Relaxed structures from a DFT study of the aqueous equilibrium [Pb(C2H7O7P2)(H2O)4]⁺ ⇌ [Pb(C2H6O7P2)(H2O)3] + H2O + H⁺; ligand, in any protonation state: 1-hydroxyethane-1,1-diphosphonate

They can include metastable forms and fragments. Learned potentials proposed many of the starting structures.

A dissolved species (2 C, 15 H, 11 O, 2 P and 1 Pb atoms, charge +1, singlet), relaxed in B3LYP-D4 in a continuum of water:
31
pbc="F F F"
Pb 1.168 -0.271 2.088
O -0.566 0.881 0.935
P -0.677 1.213 -0.536
O 0.456 1.974 -1.169
O -2.019 2.035 -0.794
C -0.835 -0.376 -1.488
C -1.453 -0.141 -2.868
O -1.628 -1.273 -0.708
P 0.878 -1.063 -1.63
O 1.448 -1.39 -0.296
O 1.684 -0.017 -2.493
O 0.852 -2.29 -2.628
H -1.489 -1.088 -3.428
H -2.476 0.24 -2.75
H -0.869 0.586 -3.448
O -0.828 -2.057 1.824
O 2.543 1.662 0.651
O 1.374 2.193 3.141
O -0.771 -0.121 3.903
H 1.882 2.214 3.967
H 3.335 1.309 0.217
H -1.129 -1.852 0.908
H -1.228 -0.922 3.588
H -1.961 -1.989 -1.274
H -2.788 1.747 -0.271
H -0.48 -2.961 1.785
H 0.683 -3.157 -2.216
H 1.999 2.481 2.449
H -0.474 -0.335 4.802
H 1.458 0.903 -2.185
H 1.911 1.865 -0.076

A dissolved species (2 C, 13 H, 10 O, 2 P and 1 Pb atoms, charge +1, singlet), relaxed in B3LYP-D4 in a continuum of water:
28
pbc="F F F"
Pb -2.661 -1.128 1.714
O -0.573 0.033 1.862
P 0.788 -0.024 1.245
O 1.218 -1.438 0.715
O 1.917 0.285 2.308
C 0.949 1.149 -0.185
C 2.429 1.456 -0.442
O 0.202 2.325 0.094
P 0.173 0.344 -1.678
O -1.325 0.451 -1.59
O 0.779 -1.037 -1.759
O 0.603 1.239 -2.931
H 2.524 2.121 -1.312
H 2.86 1.96 0.435
H 3.001 0.537 -0.632
O -2.479 -1.778 -0.655
O -0.945 -3.087 1.795
O -2.999 1.076 0.459
H -3.884 1.125 0.064
H -1.227 -3.847 1.261
H -2.048 -1.007 -1.117
H -0.122 -2.766 1.376
H 1.707 0.987 2.95
H -2.374 1.002 -0.306
H -1.865 -2.524 -0.762
H 1.516 1.106 -3.242
H 0.733 2.922 0.645
H 1.103 -1.483 -0.31

A dissolved species (2 C, 11 H, 9 O, 2 P and 1 Pb atoms, charge +1, singlet), relaxed in B3LYP-D4 in a continuum of water:
25
pbc="F F F"
Pb -2.666 -0.879 0.781
O -0.451 -1.018 1.572
P 0.677 -0.005 1.497
O 0.432 1.352 2.079
O 1.928 -0.73 2.181
C 1.169 0.202 -0.292
C 1.73 -1.104 -0.862
O 2.186 1.197 -0.376
P -0.277 0.733 -1.305
O -1.428 -0.223 -1.201
O 0.336 0.869 -2.746
O -0.685 2.196 -0.901
H 0.977 -1.902 -0.825
H 2.602 -1.413 -0.27
H 2.046 -0.959 -1.904
O -2.13 1.846 1.275
O -1.914 -3.174 -0.044
H -1.01 -3.108 -0.396
H -1.319 1.819 1.838
H 1.907 1.995 0.104
H -1.323 2.228 -0.121
H -2.776 2.422 1.714
H -2.45 -3.498 -0.788
H 2.665 -0.138 2.412
H -0.225 1.293 -3.423

A dissolved species (2 C, 9 H, 8 O, 2 P and 1 Pb atoms, charge +1, singlet), relaxed in B3LYP-D4 in a continuum of water:
22
pbc="F F F"
Pb 0.558 -1.406 2.944
O -0.072 -2.111 0.766
P -0.72 -1.227 -0.289
O -1.91 -0.418 0.146
O -1.14 -2.101 -1.549
C 0.603 -0.042 -0.836
C 0.297 0.575 -2.199
O 1.868 -0.69 -0.908
P 0.692 1.253 0.477
O 1.111 0.641 1.78
O -0.694 1.995 0.489
O 1.645 2.419 0.019
H 1.072 1.308 -2.463
H 0.286 -0.218 -2.959
H -0.68 1.076 -2.196
O -1.761 -0.544 2.901
H -0.492 -2.773 -1.829
H 1.991 -1.263 -0.132
H -1.433 1.334 0.406
H 2.596 2.271 0.173
H -1.825 0.335 3.31
H -1.992 -0.416 1.947

A dissolved species with 12 outer waters (2 C, 39 H, 23 O, 2 P and 1 Pb atoms, charge +1, singlet), relaxed in B3LYP-D4 in a continuum of water:
67
pbc="F F F"
Pb 1.344 -0.189 1.136
O -0.501 0.884 0.231
P -0.819 1.345 -1.18
O 0.183 2.253 -1.833
O -2.224 2.083 -1.143
C -1.105 -0.181 -2.206
C -1.907 0.154 -3.469
O -1.83 -1.083 -1.357
P 0.51 -0.98 -2.663
O 1.54 -0.825 -1.58
O 0.952 -0.42 -4.05
O 0.172 -2.478 -2.988
H -1.984 -0.724 -4.126
H -2.919 0.466 -3.179
H -1.433 0.968 -4.032
O -0.32 -2.293 0.61
O 2.496 1.955 -0.25
O 1.282 2.007 2.567
O -0.416 -0.468 3.043
H 1.06 1.877 3.516
H 3.121 1.558 -0.897
H -0.95 -1.851 -0.006
H -0.516 -1.417 3.293
H -2.2 -1.834 -1.895
H -2.926 1.543 -0.649
H 0.094 -2.998 0.066
H 0.423 -3.16 -2.269
H 2.121 2.521 2.511
H -0.198 0.042 3.857
H 1.348 0.544 -4.045
H 1.717 2.212 -0.791
O 3.816 0.621 -2.252
H 4.679 0.182 -2.274
H 3.147 -0.079 -2.088
O 3.241 -2.873 -0.81
H 2.718 -2.081 -1.074
H 3.477 -2.718 0.117
O 1.918 1.913 -3.874
H 2.754 1.675 -3.42
H 1.308 2.179 -3.141
O -3.007 0.37 2.673
H -3.551 -0.229 3.207
H -2.083 0.019 2.75
O 0.038 1.445 4.94
H 0.2 1.48 5.894
H -0.8 1.952 4.766
O -2.199 2.705 4.046
H -1.757 3.165 3.293
H -2.614 1.922 3.621
O 3.478 3.437 1.798
H 4.356 3.098 2.031
H 3.236 2.976 0.957
O 0.885 -4.105 -1.121
H 0.824 -5.065 -1.238
H 1.84 -3.875 -0.97
O -3.841 0.404 0.054
H -3.355 -0.33 -0.371
H -3.562 0.372 1.003
O -2.691 -3.161 -2.858
H -2.876 -3.964 -2.346
H -1.797 -3.295 -3.219
O -0.777 3.73 1.88
H -0.026 3.107 2.027
H -1.233 3.383 1.099
O -0.91 -3.146 3.122
H -0.201 -3.745 3.402
H -0.749 -2.985 2.159

A dissolved species with 12 outer waters (2 C, 35 H, 21 O, 2 P and 1 Pb atoms, charge +1, singlet), relaxed in B3LYP-D4 in a continuum of water:
61
pbc="F F F"
Pb -3.152 -2.089 0.033
O -1.039 -1.898 1.077
P 0.019 -0.797 0.993
O -0.45 0.566 1.423
O 1.24 -1.304 1.846
C 0.619 -0.742 -0.772
C 1.298 -2.072 -1.122
O 1.586 0.289 -0.936
P -0.749 -0.452 -1.983
O -1.798 -1.526 -1.869
O -0.119 -0.425 -3.396
O -1.329 0.988 -1.734
H 0.605 -2.914 -1
H 2.16 -2.225 -0.459
H 1.655 -2.05 -2.161
O -2.913 0.75 0.286
O -2.253 -4.315 -0.546
H -2.214 -4.898 0.26
H -2.179 0.824 0.938
H 1.242 1.205 -0.765
H -2.022 1.021 -0.987
H -3.661 1.327 0.583
H -2.873 -4.753 -1.181
H 1.922 -0.612 2.173
H 0.391 0.435 -3.747
O -1.18 -3.637 3.181
H -1.069 -2.976 2.455
H -0.295 -3.746 3.56
O 1.057 1.571 -4.312
H 0.742 2.401 -3.849
H 2.008 1.516 -4.13
O 4.087 0.746 0.206
H 4.087 1.726 0.113
H 3.262 0.463 -0.246
O 2.809 3.898 2.648
H 1.879 3.609 2.491
H 2.742 4.821 2.937
O 1.163 2.934 -0.617
H 0.733 3.117 0.25
H 2.103 3.196 -0.479
O 3.762 3.5 0.135
H 4.332 4.212 -0.194
H 3.515 3.744 1.065
O 0.151 3.709 -2.995
H 0.556 4.549 -3.258
H 0.499 3.522 -2.084
O 2.997 0.388 2.631
H 3.509 0.544 1.788
H 3.624 -0.015 3.251
O 0.265 3.061 1.981
H -0.524 3.522 2.302
H 0.007 2.107 1.879
O -5.04 2.271 1.026
H -4.898 3.223 0.904
H -5.272 2.177 1.964
O -2.124 -5.749 1.746
H -1.731 -5.049 2.33
H -1.461 -6.455 1.713
O -4.008 -5.367 -2.364
H -4.689 -5.927 -1.959
H -3.585 -5.94 -3.023

A dissolved species with 12 outer waters (2 C, 41 H, 24 O, 2 P and 1 Pb atoms, charge +1, singlet), relaxed in B3LYP-D4 in a continuum of water:
70
pbc="F F F"
Pb 0.905 -0.239 1.445
O -0.267 1.502 0.291
P -0.255 1.947 -1.165
O 1.083 2.397 -1.699
O -1.318 3.093 -1.365
C -0.803 0.521 -2.221
C -1.285 1.016 -3.589
O -1.837 -0.161 -1.519
P 0.654 -0.604 -2.417
O 1.099 -1.125 -1.091
O 1.757 0.263 -3.163
O 0.335 -1.706 -3.466
H -1.529 0.163 -4.237
H -2.188 1.628 -3.455
H -0.518 1.624 -4.087
O -1.303 -1.61 0.73
O 2.885 1.237 0.101
O 1.807 1.438 3.25
O -0.954 0.101 3.319
H 1.127 2.095 3.519
H 3.453 0.65 -0.453
H -1.529 -1.105 -0.089
H -1.613 -0.627 3.395
H -2.329 -0.788 -2.12
H -2.197 2.983 -0.858
H -0.985 -2.493 0.425
H -0.194 -2.545 -3.137
H 2.543 1.983 2.89
H -0.729 0.405 4.23
H 1.757 1.182 -2.77
H 2.324 1.719 -0.548
O 2.268 -3.394 -0.215
H 2.784 -3.846 -0.899
H 1.968 -2.549 -0.628
O -1.924 2.437 2.184
H -1.867 1.597 2.693
H -1.285 2.241 1.455
O 1.762 4.973 2.474
H 2.192 5.732 2.895
H 2.492 4.345 2.264
O -0.406 1.345 5.728
H 0.416 1.072 6.162
H -0.181 2.178 5.26
O -0.348 -4.062 -0.105
H -0.568 -4.869 0.384
H 0.64 -3.975 -0.083
O -0.634 -5.895 -4.248
H -1.195 -6.646 -3.996
H 0.271 -6.242 -4.208
O -3.519 2.858 0
H -3.145 2.649 0.89
H -4.02 2.07 -0.262
O -0.023 3.469 3.942
H -0.739 3.253 3.301
H 0.582 4.093 3.473
O 4.265 -0.395 -1.657
H 3.61 -0.283 -2.369
H 5.085 -0.018 -2.011
O -1.013 -3.693 -2.701
H -0.799 -3.915 -1.757
H -0.866 -4.514 -3.236
O -3.139 -1.988 -2.974
H -2.483 -2.721 -2.887
H -3.933 -2.296 -2.511
O 3.66 3.019 1.929
H 3.53 2.396 1.166
H 4.613 3.067 2.094
O -2.852 -1.851 2.941
H -2.696 -2.734 3.309
H -2.395 -1.853 2.063
